formula	symmetry	system	method	work function Φ [eV]
(110)-oriented Pt2AuZn3 surface	P4/mmm, #123	t_film = 8.0 Å	r2SCAN+SOC	4.8